CTe2 (space group Pa-3) was studied in rVV10, where its Poisson's ratio from the Hill-averaged bulk and shear moduli equals 0.357.
Within OFR2, Ti3SiC (space group Pm-3m) is found to have a ΔE_f of -0.64 eV atom⁻¹.
Within N12, V3MoC4 (space group P4/mmm) is found to have an average DOS within approximately ±0.4 eV of the Fermi level of 0.606 states/eV per atom.
tetragonal MoO4Sr (space group #88) (external pressure of 16 GPa) was studied in TASK (remark: doubtful), where its directionally averaged hole effective mass (harmonic mean) equals 2.797 m_e.
RbAlSbH (space group P63mc) was studied in r²SCAN, where its Debye temperature from elastic constants equals 252.7 K.
tetragonal Au3Mn2 (space group #139) was studied in DFT-LDA, where its magnetic moment per atom equals 1.55 Bohr magnetons per atom.
monoclinic ordered Sn0.5Ge0.5Pb2 (space group #8) was studied in GGA-PBEsol, where its average DOS within approximately ±0.2 eV of the Fermi level equals 0.215 states/eV per atom.
tetragonal HfSb (space group #129) was studied in r²SCAN, where its ρ_calc equals 10.75 g cm⁻³, its ⟨d_NN⟩ equals 2.915 angstrom, its a equals 3.884 angstrom, its c-axis length equals 6.150 angstrom and its min. NN distance for Hf equals 2.915 angstrom.
Within rev-vdW-DF2, orthorhombic ClCrS (space group #59) (biaxial ε_∥ = +0.5%, (001) plane) (remark: doubtful: the gap is so narrow that the bands may be inverted) is found to have an average electron effective mass of 0.38 m_e.
hexagonal CdPbSe2 (space group #186) (-1.5% uniaxial strain parallel to [11-20]) was studied in r²SCAN, where its a equals 4.258 angstrom, its c-axis length equals 15.67 angstrom, its ρ_calc equals 6.522 g cm⁻³, its ⟨d_NN⟩ equals 2.719 angstrom, its d_min(Cd–first shell) equals 2.665 angstrom and its longest Cd–X distance (X = first-shell neighbor) equals 2.671 angstrom.
Within r²SCAN, orthorhombic BNiTa (space group #63) (external pressure of 8 GPa) is found to have a longest B–X distance (X = first-shell neighbor) of 1.776 angstrom and a ΔV/V_0 of -2.732 %.
InAl4N5 (space group Imm2) was studied in PET-OMAD-S (machine-learned potential), where its bulk modulus B_0 equals 180 GPa.